First-principles data

Ta5Pd (Cmmm); EAM (force field); shear modulus (Hill average) 60.82 GPa; Young's modulus (Hill average) 164.3 GPa; Poisson's ratio (Hill average) 0.351; longitudinal speed of sound in a polycrystal 4.118 km/s; transverse speed of sound in a polycrystal 1.973 km/s; elastic Debye temperature 252.5 K
TiTaRu6 (P4/mmm, tetragonal), nickel dopant on a ruthenium site (next to 8 Ru and 4 Ti), substituted fraction x = 1/24; GGA-PBEsol; substitution energy 0.0 eV
BaIn (Cmcm, orthorhombic); SG4; calculated band gap 0.0 eV
La6As2P3S (C2/m), neutral As vacancy, 36-atom cell, from the pure elements; HSE (remark: doubtful: it includes the strain energy of another functional's geometry); defect formation energy 3.8 eV
Au3Ag7Sn (P3m1, trigonal), neutral silver-on-gold antisite, periodic cell with 33 atoms; GGA-PBEsol; density of states within about 0.4 eV of the Fermi level 0.286 states/eV per atom
Ba4SrSn3O12 (Im-3m, cubic), neutral interstitial barium, 40-atom cell, μi = μi(pure element); GGA-PBEsol; defect formation energy -0.3 eV
Ag3Cu (P-6m2), Zn substituting for Cu, 1 in 9; r²SCAN (remark: doubtful: the k-mesh, or the interpolation on it, may be too coarse); lattice constant a 2.851 Å; lattice constant c 9.116 Å
B2 IrAl, lithium dopant on an iridium site, substituted fraction x = 1/16; GGA-PBEsol; substitution energy 0.7 eV
MgPtAl (Pnma, orthorhombic), neutral platinum vacancy, periodic cell with 24 atoms; HSE; density of states within about 0.4 eV of the Fermi level 0.296 states/eV per atom
In3TiSn2O6 (C2/m); LDA (remark: doubtful); spin polarisation near the Fermi level 0.48 %
Ga3Al3P4As2 (Cm, monoclinic); DD-r2SCANH; calculated widest gap near the Fermi level 2.291 eV; calculated gap between filled and empty levels 2.291 eV
W2Si (P-31m, trigonal); GGA-PBEsol; volume 17 Å³ per atom
Y2Ru2BSi2 (C2/m, monoclinic), chlorine dopant on a boron site, substituted fraction x = 1/4; GGA-PBEsol; substitution energy 0.8 eV
MgHgS2 (R-3m, rhombohedral), (11-20) surface, film 7.9 angstroms in thickness; r²SCAN; electron affinity 3.9 eV
Mg3VO4 (Cmmm, orthorhombic), calcium dopant on a magnesium site (site 1 of 2), substituted fraction x = 1/12; r²SCAN; lattice constant a 6.063 Å; lattice constant b 8.576 Å; lattice constant c 3.005 Å; mean distance from the doped site to its 6 nearest neighbours 2.206 Å; change in volume per atom 3.241 %
Pt2Pd2Ni5 (C2/m, monoclinic), (100) surface, film 15.6 angstroms in thickness; EAM (force field); surface energy 1.9 J/m²